Calculated properties

C14H16ClNO2 in P2_1 | r2SCAN+rVV10 | closest C–H contact distance: 1.08 Å | closest C–O contact distance: 1.22 Å | closest C–N contact distance: 1.37 Å | NN C–C separation: 1.39 Å | closest C–Cl contact distance: 1.74 Å